Simulation summary

| crystal | symmetry | method | V$_{zz}$(Pt) [×10²¹ V/m²] | quadrupole asymmetry parameter for platinum |
|---|---|---|---|---|
| LaRhPtGa$_2$ | P4/nmm, #129 | r²SCAN | -5.35 | 0.00 |